1. gas-phase reaction Cu(dmp)2 → Cu(dmp) + dmp, dmp: 3-dimethylaminopropyl: PBE0-D3(BJ) Cu-L bond length in the reactant (L = leaving ligand, bound through C) 1.993 Å, Cu-L bond length in the reactant (L = leaving ligand, bound through N) 2.198 Å, total WMBO to the leaving ligand 0.68, Bader charge of the leaving ligand in the reactant -0.39 e, non-ZPE-corrected dissociation energy to fragments in their unrelaxed geometries 284 kJ/mol